Relaxed structures from a DFT study of Ga on Mo's site at the ⟨100⟩ edge dislocation in Mo (Im-3m)

They can include metastable forms and reference structures, such as a clean host or a free molecule. Learned potentials proposed many of the starting structures, and made any amorphous part.

The defect in the dipole's cell (GaMo587), relaxed in PBEsol with the first 380 atoms held:
588
Lattice="33.1361 0 0 0.0801 30.9729 2.2131 0 0 8.8525" pbc="T T T"
Mo 2.434 0.115 2.214
Mo 15.677 0.063 2.215
Mo 5.752 0.269 2.214
Mo 12.323 0.321 2.215
Mo 9.05 0.395 2.215
Mo 23.997 1.814 2.214
Mo 20.755 1.873 2.214
Mo 27.247 1.895 2.215
Mo 30.522 2.029 2.214
Mo 17.471 2.063 2.214
Mo 0.67 2.172 2.214
Mo 3.99 2.324 2.214
Mo 14.122 2.3 2.215
Mo 7.349 2.524 2.214
Mo 10.694 2.629 2.215
Mo 22.416 4.029 2.215
Mo 25.617 4.036 2.215
Mo 19.206 4.133 2.215
Mo 28.83 4.128 2.214
Mo 15.973 4.303 2.215
Mo 32.056 4.253 2.214
Mo 2.166 4.386 2.214
Mo 5.458 4.538 2.214
Mo 12.685 4.525 2.216
Mo 8.857 4.796 2.215
Mo 24.039 6.228 2.215
Mo 20.884 6.273 2.215
Mo 27.196 6.273 2.215
Mo 17.724 6.394 2.215
Mo 30.359 6.372 2.214
Mo 0.39 6.494 2.215
Mo 3.573 6.622 2.215
Mo 11.289 6.626 2.218
Mo 14.548 6.554 2.215
Mo 6.757 6.777 2.215
Mo 19.416 8.543 2.215
Mo 22.511 8.459 2.215
Mo 25.614 8.457 2.215
Mo 28.721 8.528 2.214
Mo 31.82 8.642 2.214
Mo 16.344 8.687 2.215
Mo 1.76 8.773 2.214
Mo 13.34 8.846 2.216
Mo 4.787 8.926 2.214
Mo 7.712 9.121 2.216
Mo 10.466 9.086 2.216
Mo 21.018 10.728 2.215
Mo 24.078 10.677 2.214
Mo 27.144 10.715 2.214
Mo 30.202 10.817 2.214
Mo 17.98 10.856 2.215
Mo 0.104 10.951 2.214
Mo 14.979 11.032 2.215
Mo 3.113 11.105 2.214
Mo 12.019 11.245 2.215
Mo 6.087 11.284 2.215
Mo 9.059 11.44 2.216
Mo 31.664 13.139 2.214
Mo 16.539 13.212 2.215
Mo 1.531 13.295 2.214
Mo 13.554 13.409 2.215
Mo 4.524 13.46 2.214
Mo 7.526 13.598 2.215
Mo 10.556 13.59 2.215
Mo 33.128 15.487 2.214
Mo 2.993 15.645 2.214
Mo 6.005 15.781 2.215
Mo 9.036 15.83 2.215
Mo 12.066 15.757 2.214
Mo 1.456 17.835 2.215
Mo 13.58 17.935 2.214
Mo 4.477 17.969 2.215
Mo 10.555 18.044 2.214
Mo 7.514 18.054 2.215
Mo 2.918 20.157 2.215
Mo 12.102 20.246 2.214
Mo 5.977 20.26 2.215
Mo 9.043 20.297 2.214
Mo 4.4 22.446 2.214
Mo 7.506 22.517 2.214
Mo 10.61 22.515 2.213
Mo 2.761 24.602 2.214
Mo 5.925 24.702 2.214
Mo 9.081 24.747 2.214
Mo 12.236 24.702 2.214
Mo 1.064 26.721 2.214
Mo 4.29 26.847 2.214
Mo 13.915 26.841 2.214
Mo 7.504 26.938 2.214
Mo 10.705 26.945 2.214
Mo 32.45 28.802 2.214
Mo 2.599 28.945 2.214
Mo 15.65 28.911 2.214
Mo 5.874 29.08 2.214
Mo 12.366 29.101 2.214
Mo 9.124 29.161 2.214
Mo 17.444 30.911 2.214
Mo 30.687 30.859 2.214
Mo 0.778 0.038 4.427
Mo 4.091 0.192 4.427
Mo 13.983 0.196 4.428
Mo 7.407 0.346 4.428
Mo 10.68 0.395 4.428
Mo 22.375 1.824 4.427
Mo 25.617 1.842 4.427
Mo 19.115 1.961 4.427
Mo 28.881 1.958 4.428
Mo 32.161 2.1 4.427
Mo 2.322 2.247 4.427
Mo 15.801 2.174 4.428
Mo 5.661 2.414 4.427
Mo 12.339 2.514 4.428
Mo 9 2.595 4.428
Mo 24.013 4.018 4.428
Mo 20.811 4.069 4.428
Mo 27.222 4.077 4.428
Mo 17.583 4.215 4.428
Mo 30.44 4.188 4.428
Mo 0.538 4.319 4.428
Mo 14.342 4.405 4.428
Mo 3.791 4.456 4.427
Mo 7.144 4.661 4.428
Mo 10.455 4.899 4.429
Mo 22.459 6.238 4.428
Mo 25.615 6.241 4.428
Mo 19.301 6.326 4.428
Mo 28.774 6.317 4.427
Mo 31.938 6.432 4.428
Mo 16.128 6.475 4.428
Mo 1.97 6.557 4.427
Mo 12.932 6.615 4.43
Mo 5.148 6.69 4.428
Mo 8.415 6.878 4.427
Mo 24.06 8.447 4.428
Mo 20.96 8.493 4.428
Mo 27.167 8.486 4.428
Mo 17.872 8.609 4.428
Mo 30.271 8.582 4.427
Mo 0.225 8.705 4.427
Mo 3.281 8.844 4.428
Mo 14.824 8.769 4.429
Mo 11.86 8.926 4.429
Mo 6.259 9.002 4.428
Mo 9.098 9.301 4.43
Mo 22.546 10.692 4.428
Mo 25.611 10.685 4.427
Mo 19.496 10.786 4.428
Mo 28.675 10.76 4.427
Mo 16.474 10.94 4.428
Mo 31.725 10.88 4.427
Mo 1.613 11.026 4.427
Mo 13.495 11.123 4.428
Mo 4.602 11.191 4.428
Mo 7.555 11.398 4.428
Mo 10.557 11.389 4.429
Mo 0.031 13.216 4.427
Mo 15.046 13.31 4.428
Mo 3.028 13.378 4.427
Mo 6.022 13.54 4.428
Mo 12.062 13.508 4.428
Mo 9.043 13.622 4.428
Mo 1.492 15.567 4.427
Mo 4.498 15.715 4.428
Mo 13.567 15.676 4.427
Mo 7.518 15.821 4.428
Mo 10.553 15.811 4.428
Mo 2.965 17.906 4.428
Mo 5.994 18.022 4.428
Mo 12.071 18.002 4.427
Mo 9.035 18.062 4.428
Mo 4.446 20.214 4.428
Mo 7.51 20.289 4.427
Mo 10.575 20.283 4.427
Mo 2.85 22.392 4.428
Mo 5.954 22.488 4.427
Mo 9.06 22.527 4.427
Mo 12.161 22.481 4.427
Mo 4.346 24.657 4.427
Mo 7.506 24.734 4.427
Mo 10.661 24.736 4.427
Mo 2.68 26.786 4.427
Mo 5.898 26.898 4.427
Mo 12.31 26.905 4.427
Mo 9.107 26.956 4.427
Mo 0.96 28.874 4.427
Mo 4.24 29.016 4.427
Mo 14.005 29.014 4.428
Mo 7.503 29.132 4.427
Mo 10.745 29.151 4.428
Mo 32.342 30.936 4.427
Mo 2.434 0.115 6.641
Mo 15.677 0.063 6.641
Mo 5.753 0.269 6.64
Mo 12.323 0.321 6.641
Mo 9.05 0.395 6.641
Mo 23.997 1.814 6.641
Mo 20.755 1.873 6.64
Mo 27.247 1.895 6.641
Mo 30.522 2.029 6.641
Mo 17.471 2.063 6.641
Mo 0.67 2.172 6.641
Mo 3.99 2.324 6.64
Mo 14.122 2.3 6.641
Mo 7.349 2.524 6.641
Mo 10.694 2.629 6.641
Mo 22.416 4.029 6.641
Mo 25.617 4.036 6.641
Mo 19.206 4.133 6.641
Mo 28.83 4.128 6.641
Mo 15.973 4.303 6.641
Mo 32.056 4.253 6.641
Mo 2.166 4.386 6.641
Mo 5.458 4.538 6.64
Mo 12.685 4.525 6.642
Mo 8.857 4.797 6.641
Mo 24.039 6.228 6.641
Mo 20.884 6.273 6.641
Mo 27.196 6.273 6.641
Mo 17.724 6.394 6.641
Mo 30.359 6.372 6.64
Mo 0.39 6.494 6.641
Mo 3.573 6.622 6.641
Mo 11.289 6.626 6.643
Mo 14.548 6.554 6.642
Mo 6.757 6.777 6.641
Mo 19.416 8.543 6.641
Mo 22.511 8.459 6.641
Mo 25.614 8.457 6.641
Mo 28.721 8.528 6.641
Mo 31.82 8.642 6.64
Mo 16.344 8.687 6.642
Mo 1.76 8.773 6.64
Mo 13.34 8.846 6.643
Mo 4.787 8.926 6.641
Mo 7.712 9.121 6.642
Mo 10.466 9.086 6.643
Mo 21.018 10.728 6.641
Mo 24.078 10.677 6.641
Mo 27.144 10.715 6.64
Mo 30.202 10.817 6.64
Mo 17.98 10.856 6.641
Mo 0.104 10.951 6.64
Mo 14.979 11.032 6.641
Mo 3.113 11.105 6.64
Mo 12.019 11.245 6.641
Mo 6.087 11.284 6.641
Mo 9.059 11.44 6.642
Mo 31.664 13.139 6.64
Mo 16.539 13.212 6.641
Mo 1.531 13.295 6.64
Mo 13.554 13.409 6.641
Mo 4.524 13.46 6.64
Mo 7.526 13.598 6.641
Mo 10.556 13.59 6.641
Mo 33.128 15.487 6.64
Mo 2.993 15.645 6.641
Mo 6.005 15.781 6.641
Mo 9.036 15.83 6.641
Mo 12.066 15.757 6.641
Mo 1.456 17.835 6.641
Mo 13.58 17.935 6.64
Mo 4.477 17.969 6.641
Mo 10.555 18.044 6.64
Mo 7.514 18.054 6.641
Mo 2.918 20.157 6.641
Mo 12.102 20.246 6.64
Mo 5.977 20.26 6.641
Mo 9.043 20.297 6.64
Mo 4.4 22.446 6.641
Mo 7.506 22.517 6.64
Mo 10.61 22.515 6.64
Mo 2.761 24.602 6.641
Mo 5.925 24.702 6.64
Mo 9.081 24.747 6.64
Mo 12.236 24.702 6.64
Mo 1.064 26.721 6.64
Mo 4.29 26.847 6.64
Mo 13.915 26.841 6.64
Mo 7.504 26.938 6.64
Mo 10.705 26.945 6.64
Mo 32.45 28.802 6.641
Mo 2.599 28.945 6.64
Mo 15.65 28.911 6.64
Mo 5.874 29.08 6.64
Mo 12.366 29.101 6.641
Mo 9.124 29.161 6.64
Mo 17.444 30.911 6.64
Mo 30.687 30.859 6.641
Mo 0.778 0.038 8.854
Mo 4.091 0.192 8.854
Mo 13.983 0.196 8.854
Mo 7.407 0.346 8.854
Mo 10.68 0.395 8.855
Mo 22.375 1.824 8.854
Mo 25.617 1.842 8.854
Mo 19.115 1.961 8.854
Mo 28.881 1.958 8.855
Mo 32.161 2.1 8.854
Mo 2.322 2.247 8.854
Mo 15.801 2.174 8.855
Mo 5.661 2.414 8.854
Mo 12.339 2.514 8.855
Mo 9 2.595 8.855
Mo 24.013 4.018 8.855
Mo 20.811 4.069 8.854
Mo 27.222 4.077 8.854
Mo 17.583 4.215 8.854
Mo 30.44 4.188 8.854
Mo 0.538 4.319 8.854
Mo 14.341 4.405 8.855
Mo 3.791 4.456 8.854
Mo 7.144 4.661 8.855
Mo 10.456 4.897 8.856
Mo 22.459 6.238 8.855
Mo 25.615 6.241 8.855
Mo 19.301 6.326 8.855
Mo 28.774 6.317 8.854
Mo 31.938 6.432 8.855
Mo 16.128 6.475 8.855
Mo 1.97 6.557 8.854
Mo 12.932 6.615 8.857
Mo 5.148 6.69 8.855
Mo 8.415 6.878 8.854
Mo 24.06 8.447 8.855
Mo 20.96 8.493 8.855
Mo 27.167 8.486 8.854
Mo 17.872 8.609 8.855
Mo 30.271 8.582 8.854
Mo 0.225 8.705 8.854
Mo 3.281 8.844 8.854
Mo 14.824 8.769 8.856
Mo 11.86 8.926 8.856
Mo 6.259 9.002 8.855
Mo 9.098 9.301 8.856
Mo 22.546 10.692 8.854
Mo 25.611 10.685 8.854
Mo 19.496 10.786 8.855
Mo 28.675 10.76 8.854
Mo 16.474 10.94 8.855
Mo 31.725 10.88 8.854
Mo 1.613 11.026 8.854
Mo 13.495 11.123 8.855
Mo 4.602 11.192 8.854
Mo 7.555 11.398 8.854
Mo 10.557 11.389 8.855
Mo 0.031 13.216 8.854
Mo 15.046 13.31 8.855
Mo 3.028 13.378 8.854
Mo 6.022 13.54 8.855
Mo 12.062 13.508 8.855
Mo 9.043 13.622 8.855
Mo 1.492 15.567 8.854
Mo 4.498 15.715 8.855
Mo 13.567 15.676 8.854
Mo 7.518 15.821 8.855
Mo 10.553 15.811 8.854
Mo 2.965 17.906 8.854
Mo 5.994 18.022 8.855
Mo 12.071 18.002 8.854
Mo 9.035 18.062 8.854
Mo 4.446 20.214 8.854
Mo 7.51 20.289 8.854
Mo 10.575 20.283 8.854
Mo 2.85 22.392 8.854
Mo 5.954 22.488 8.854
Mo 9.06 22.527 8.854
Mo 12.161 22.481 8.854
Mo 4.346 24.657 8.854
Mo 7.506 24.734 8.854
Mo 10.661 24.736 8.853
Mo 2.68 26.786 8.854
Mo 5.898 26.898 8.854
Mo 12.31 26.905 8.854
Mo 9.107 26.956 8.854
Mo 0.96 28.874 8.854
Mo 4.24 29.016 8.854
Mo 14.005 29.014 8.854
Mo 7.503 29.132 8.854
Mo 10.745 29.151 8.854
Mo 32.342 30.936 8.854
Mo 22.565 12.93 2.214
Mo 25.607 12.919 2.214
Mo 19.539 13.039 2.216
Mo 28.644 13.003 2.216
Mo 24.083 15.141 2.215
Mo 21.054 15.222 2.212
Mo 27.116 15.192 2.211
Mo 30.128 15.33 2.215
Mo 18.055 15.397 2.215
Mo 15.067 15.586 2.214
Mo 22.565 17.382 2.214
Mo 25.593 17.366 2.217
Mo 28.594 17.514 2.213
Mo 19.572 17.575 2.212
Mo 31.587 17.68 2.214
Mo 16.586 17.768 2.214
Mo 24.064 19.533 2.196
Mo 21.116 19.743 2.217
Mo 27.034 19.685 2.221
Mo 30.001 19.874 2.211
Mo 18.155 19.952 2.21
Mo 33.013 20.025 2.215
Mo 15.148 20.121 2.214
Mo 25.394 21.828 2.227
Mo 22.703 21.911 2.211
Mo 28.312 22.049 2.202
Mo 19.823 22.135 2.2
Mo 31.351 22.201 2.211
Mo 1.298 22.332 2.214
Mo 16.793 22.288 2.211
Mo 13.71 22.43 2.212
Mo 26.338 24.193 2.218
Mo 29.534 24.349 2.212
Mo 18.581 24.42 2.214
Mo 21.849 24.366 2.209
Mo 32.724 24.479 2.215
Mo 15.401 24.577 2.214
Mo 24.277 26.182 2.219
Mo 27.651 26.428 2.212
Mo 20.426 26.454 2.21
Mo 30.95 26.584 2.213
Mo 17.147 26.668 2.213
Mo 22.425 28.341 2.21
Mo 25.773 28.453 2.212
Mo 29.13 28.648 2.215
Mo 18.994 28.675 2.213
Mo 24.07 30.579 2.214
Mo 20.796 30.653 2.214
Mo 27.368 30.705 2.216
Mo 24.085 12.91 4.427
Mo 21.049 12.975 4.428
Mo 27.127 12.953 4.427
Mo 18.036 13.12 4.428
Mo 30.157 13.067 4.427
Mo 22.567 15.164 4.427
Mo 25.601 15.15 4.427
Mo 19.554 15.303 4.427
Mo 28.623 15.257 4.427
Mo 31.628 15.408 4.428
Mo 16.562 15.491 4.427
Mo 24.077 17.364 4.427
Mo 27.098 17.432 4.427
Mo 21.062 17.473 4.427
Mo 30.09 17.6 4.428
Mo 18.081 17.674 4.427
Mo 33.088 17.76 4.428
Mo 15.088 17.859 4.427
Mo 22.567 19.584 4.426
Mo 25.567 19.565 4.428
Mo 28.515 19.788 4.428
Mo 19.642 19.867 4.426
Mo 31.505 19.95 4.428
Mo 16.657 20.038 4.427
Mo 1.394 20.094 4.428
Mo 13.629 20.19 4.427
Mo 24.03 21.649 4.426
Mo 26.863 21.975 4.427
Mo 21.275 22.062 4.425
Mo 29.828 22.131 4.428
Mo 18.313 22.208 4.425
Mo 32.888 22.269 4.428
Mo 15.259 22.364 4.427
Mo 24.689 24.097 4.428
Mo 27.959 24.282 4.428
Mo 20.193 24.367 4.425
Mo 31.142 24.415 4.428
Mo 1.18 24.542 4.427
Mo 16.998 24.497 4.427
Mo 13.822 24.646 4.427
Mo 22.671 26.074 4.426
Mo 25.965 26.316 4.427
Mo 29.323 26.515 4.428
Mo 18.775 26.571 4.426
Mo 32.579 26.653 4.427
Mo 15.538 26.758 4.427
Mo 24.12 28.385 4.427
Mo 20.778 28.46 4.426
Mo 27.459 28.557 4.428
Mo 30.797 28.725 4.428
Mo 17.317 28.8 4.427
Mo 22.439 30.577 4.427
Mo 25.714 30.629 4.427
Mo 19.137 30.778 4.427
Mo 29.03 30.781 4.428
Mo 22.565 12.93 6.641
Mo 25.607 12.919 6.64
Mo 19.539 13.039 6.639
Mo 28.644 13.003 6.638
Mo 24.083 15.141 6.639
Mo 21.054 15.222 6.642
Mo 27.117 15.192 6.642
Mo 30.128 15.331 6.64
Mo 18.055 15.396 6.64
Mo 15.067 15.586 6.64
Mo 22.565 17.382 6.639
Mo 25.593 17.366 6.638
Mo 28.594 17.514 6.643
Mo 19.572 17.575 6.642
Mo 31.587 17.681 6.641
Mo 16.586 17.769 6.641
Mo 21.116 19.743 6.635
Mo 27.034 19.685 6.634
Mo 30.001 19.874 6.645
Mo 18.155 19.952 6.643
Mo 33.013 20.025 6.641
Mo 15.148 20.121 6.639
Mo 25.395 21.828 6.628
Mo 22.703 21.909 6.639
Mo 19.823 22.135 6.65
Mo 31.351 22.201 6.644
Mo 1.298 22.333 6.641
Mo 16.793 22.288 6.642
Mo 13.711 22.43 6.641
Mo 26.337 24.193 6.636
Mo 29.534 24.349 6.644
Mo 18.581 24.42 6.638
Mo 21.848 24.366 6.639
Mo 32.724 24.479 6.64
Mo 15.401 24.577 6.639
Mo 24.277 26.182 6.636
Mo 27.651 26.428 6.643
Mo 20.425 26.454 6.641
Mo 30.951 26.584 6.642
Mo 17.147 26.668 6.641
Mo 22.425 28.341 6.644
Mo 25.774 28.453 6.643
Mo 29.13 28.648 6.64
Mo 18.994 28.676 6.64
Mo 24.07 30.579 6.64
Mo 20.796 30.653 6.639
Mo 27.368 30.706 6.64
Mo 24.064 19.533 6.657
Mo 28.312 22.048 6.654
Mo 24.085 12.913 8.853
Mo 21.048 12.973 8.854
Mo 27.128 12.951 8.853
Mo 18.036 13.123 8.854
Mo 30.156 13.069 8.853
Mo 25.604 15.149 8.853
Mo 22.565 15.161 8.853
Mo 19.55 15.296 8.854
Mo 28.627 15.252 8.853
Mo 31.631 15.407 8.854
Mo 16.559 15.491 8.854
Mo 24.076 17.333 8.853
Mo 27.098 17.425 8.853
Mo 21.06 17.463 8.853
Mo 30.088 17.599 8.854
Mo 18.082 17.673 8.853
Mo 33.086 17.761 8.854
Mo 15.089 17.86 8.853
Mo 25.562 19.546 8.854
Mo 22.566 19.569 8.853
Mo 28.51 19.782 8.854
Mo 19.649 19.869 8.853
Mo 16.662 20.04 8.853
Mo 31.501 19.951 8.854
Mo 1.393 20.094 8.854
Mo 13.631 20.189 8.853
Ga 24.044 21.67 8.852
Mo 26.762 21.969 8.854
Mo 21.373 22.081 8.852
Mo 29.799 22.131 8.854
Mo 18.342 22.213 8.852
Mo 32.883 22.269 8.854
Mo 15.263 22.364 8.853
Mo 24.656 24.123 8.855
Mo 27.957 24.275 8.853
Mo 20.197 24.363 8.852
Mo 31.14 24.414 8.854
Mo 1.179 24.541 8.853
Mo 16.997 24.497 8.853
Mo 13.822 24.646 8.853
Mo 22.674 26.047 8.852
Mo 25.962 26.305 8.854
Mo 29.313 26.513 8.854
Mo 18.773 26.57 8.853
Mo 32.578 26.651 8.854
Mo 15.538 26.757 8.853
Mo 24.119 28.383 8.853
Mo 20.777 28.463 8.852
Mo 27.464 28.56 8.854
Mo 30.8 28.725 8.854
Mo 17.316 28.801 8.853
Mo 22.439 30.578 8.853
Mo 25.714 30.63 8.854
Mo 19.138 30.779 8.853
Mo 29.026 30.779 8.854
